According to LDA, a (11-20)-oriented surface of hexagonal SrPtAs in P63/mmc (4.3 Å film) has a density of states within about 0.4 eV of the Fermi energy of 0.603 states/eV per atom. At the r2SCAN level, FeNiB in Amm2 shows a density of states within about 0.4 eV of the Fermi energy of 0.574 states/eV per atom, a spin polarization near the Fermi level of -50.71 % and a largest local magnetic moment (spin contribution) of 2.497 μB. At the LDA level, WMoSi4 in Imma shows a density of states within about 0.4 eV of the Fermi energy of 0.123 states/eV per atom. At the r2SCAN level, a Ba dopant on a La site (BaLa) in tetragonal LaPd2Ge2 in I4/mmm (1 in 5) shows a density of states within about 0.4 eV of the Fermi energy of 0.562 states/eV per atom. According to PBE, Si substituting for Al (site 1 of 3) in Ti2Al5 in R-3m (20% Si) has a density of states within about 0.4 eV of the Fermi energy of 0.686 states/eV per atom. At the TPSS level, Hf2Zr2C3N in R-3m shows a density of states within about 0.4 eV of the Fermi energy of 0.148 states/eV per atom. According to SCAN, a P dopant on a C site (PC) in trigonal TiMo3CN3 in P3m1 (1 in 4) has a density of states within about 0.4 eV of the Fermi energy of 0.359 states/eV per atom. At the r2SCAN level, a neutral N interstitial (N_i) in trigonal Hf2TiC3 in P-3m1 (24-atom cell) shows a density of states within about 0.4 eV of the Fermi energy of 0.181 states/eV per atom. At the revPBE level, the neutral W vacancy (VW) in tetragonal WTaO4 in P-421m (24-atom cell) shows a density of states within about 0.4 eV of the Fermi energy of 0.314 states/eV per atom. According to rev-vdW-DF2, the neutral Ti vacancy (VTi) in trigonal WTiSe2Te2 in P3m1 (24-atom cell) (remark: doubtful: the average over energy may be far from the value at the Fermi level itself, and can even change the other way) has a density of states within about 0.4 eV of the Fermi energy of 0.334 states/eV per atom. According to PBE, trigonal YSc2N3 in P-3m1 has a density of states within about 0.4 eV of the Fermi energy of 0.037 states/eV per atom. At the PBEsol level, the neutral Ag vacancy (VAg) (site 3 of 4) in hexagonal silver arsenide in P63cm (24-atom cell) shows a density of states within about 0.4 eV of the Fermi energy of 0.235 states/eV per atom.